DFT results

α-quartz SiO2 (space group P3221), defect pair of nitrogen incorporated on the oxygen sublattice and magnesium incorporated on the silicon sublattice (N_O–Mg_Si), -1 charge state, S = 1, near-C1 symmetry
functional: PBEsol on HSE06 geometries
total net spin on magnesium atoms: 0.00 electrons
total net spin on nitrogen atoms: 1.69 electrons
total net spin on oxygen atoms: 0.27 electrons
total net spin on silicon atoms: 0.03 electrons

low-density non-crystalline InGaZnO4 (mass density 5.53 g/cm³), O atom (bonded to 1 Ga and 3 Zn; 3.14 Å from the defect) at an O vacancy holding one H (charge +1; as H on metal; the missing O was bonded to 1 In, 1 Ga and 1 Zn; nearest metals Zn at 1.9 Å, In at 2.1 Å, Ga at 2.7 Å, Zn at 3.4 Å and Zn at 3.4 Å)
functional: LAK on r²SCAN geometries
remark: such values missed their lab check; a learned potential made the glass; includes a lasting rearrangement of the glass
oxygen-17 quadrupolar coupling C_Q: -2.70 MHz